Simulation summary

| Compound | Symmetry | Case | Theory | Remark | Isotropic ¹⁷O hyperfine coupling a [MHz] | Axial ¹⁷O hyperfine coupling b (A∥ = a + 2b) [MHz] | Quadrupole coupling eQVzz/h of ¹⁷O [MHz] | Field-gradient asymmetry η | Net spin on the atom (in its Voronoi cell) [electrons] | Net s spin on the atom (in its PAW sphere) [electrons] |
|---|---|---|---|---|---|---|---|---|---|---|
| rutile GeO2 | P42/mnm | point defect Zn_Ge, charge 0, spin 1, about Cs symmetry, nucleus: O with 2 Ge at 1.95 to 1.97 Å and 1 Zn at 2.09 Å, with the most spin | hybrid DFT (HSE06) | - | -28.4 | -62.1 | -11.9 | 0.52 | 0.853 | 0.013 |
| monoclinic ZrO2 | P21/c | Te on O's site, charge +1, spin 1/2, on the O site with 3 Zr at a mean 2.09 Å, about C1 symmetry, nucleus: O with 4 Zr at 2.09 to 2.38 Å, 2.87 Å from the atom with the most spin | hybrid DFT (HSE06) | this charge is never the stable one | -8.62 | -1.88 | -1.11 | 0.49 | 0.014 | 0.001 |